Within r²SCAN+rVV10, monoclinic N2O2B3F11 in C2 is found to have a mass density of 2.22 g/cm3, an energy relative to competing phases of -11 meV atom⁻¹ and a cohesive energy of 4.67 eV atom⁻¹. Within r²SCAN+U, Cr2Ti2O7 in P-1 is found to have a mass density of 4.59 g/cm3 and an energy relative to competing phases of 38 meV atom⁻¹.